compound  symmetry  system  method  remark  total spin magnetic moment of the cell [μB]  maximum spin magnetic moment on a single atom [μB]
cubic Ni₇Zn  Fm-3m  neutral missing Ni atom (v(Ni)) (next to 10 Ni and 2 Zn), 32-atom cell  HSE06  doubtful: the cells may be in different spin or electronic states, so their differences needn't come from the stated change  19.2  1.014
orthorhombic CLiNS  Pnma  neutral C-on-S antisite defect (C(S)), 32-atom cell  PBEsol  -  2  0.450